Simulation summary

compound & symmetry & theory & V/N [Å³/atom] \\
\hline
FeCoPd$_{6}$ & #123 & MACE-MPA-0 (machine-learned potential) & 15 \\